Calculated properties

Within PBE, the potassium platinum phosphide K₂PtP₂ in No. 63 is found to have an average volume per atom of 28.0 Å³/atom. the platinum fluoride PtF₃ in No. 148 was studied in PBE, where its ρ_calc equals 7.19 g cm⁻³, its energy relative to the most stable decomposition products equals 60 meV atom⁻¹ and its E_coh equals 3.36 eV atom⁻¹.